ordered Mg0.5Cd0.5S0.5Se0.5 [P3m1] | r2SCAN+D3(BJ)-ATM | bulk modulus: 56 GPa
TaVO5(010) slab [P2_1/m], 5.6 Å thick film | DFT (PBE) | surface energy: 0.43 J/m2
AgCu(11-20) slab [P3m1], 5.5 Å thick film | r2SCAN meta-GGA | theoretical band gap: 0.00 eV
IrCoAl2(110) slab [Fm-3m], 16.5 Å thick film | r2SCAN meta-GGA | density of states within about 0.2 eV of the Fermi level: 0.340 states/eV per atom
SnGe2Te3(010) slab [Cm], 4.3 Å thick film | HSE06@PBE | theoretical smallest direct gap: 1.130 eV
In4Te5S [Cm], neutral Te vacancy (site 2 of 3), 30-atom cell, from the pure elements | r2SCAN meta-GGA | defect formation energy: 1.80 eV
CoNiB2 [Amm2], (110) surface, 5.2 Å film | DFT (PBEsol) | surface energy: 2.16 J/m2
CuNiRh4S8 [F-43m] | DFT-LDA (remark: doubtful: it includes the strain energy of another functional's geometry) | energy of formation: -0.61 eV/atom